| Crystal | Space group | Method | Result |
|---|---|---|---|
| La5Pt2Sb | I4/mcm | r²SCAN | closest La–Pt contact distance 3.04 angstrom; closest La–Sb contact distance 3.48 angstrom |
| BaV8O16 | P-1 | r²SCAN+U | effective density of states at the valence band edge at 300 K 1.8e+20 per cm³; ΔE to next VB (same spin) 0.02 eV; separation of the valence-band edges of the two spin channels 2.16 eV |
| Zr2RhB6 | Pbam | r²SCAN | average volume per atom 9.8 Å3/atom |
| MoIrZn | P4mm | r²SCAN | electronic density of states at the Fermi level N(EF) 0.39 per eV per atom |